formula, symmetry, system, functional, theoretical Eg [eV]
Ba3Mg2Cu2P4, #164, in the Ba3Mg2Cu2As4 lattice, GW (G0W0 from r2SCAN), 0.72